Computed values

An ordered monolayer of the phosphonic acid C18H39O3P (R-PO(OH)2 → RPO3* + H2, R = octadecyl) on bare Cu(111) (5.21 molecules per nm², 2 per cell) was studied in optB88-vdW on rev-vdW-DF2 geometries (remark: not checked against measurements; includes a rearrangement of the surface), where its reaction energy per molecule relative to the uncoated surface and gas-phase molecules (negative = favorable) equals -2.65 eV.